DFT results

We ran DFT (r2SCAN) on interstitial P (P<sub>i</sub>) in Al<sub>8</sub>SbAs<sub>7</sub> (#216) (an ordered alloy) and found that its Bader charge of the P atom in charge state +1 is -0.97 e and its Bader charge of the P atom in charge state -1 is -1.62 e. When P incorporated on the As sublattice (PAs) in Al<sub>3</sub>InAs<sub>4</sub> (#215) (an ordered alloy) is calculated with DFT (r2SCAN), the Bader charge of the P atom in charge state 0 is -1.89 e.